intermetallic V6IrRh3 (No. 38) by MACE-MPA-0 (machine-learned potential) → formation energy from the elements -0.29 eV per atom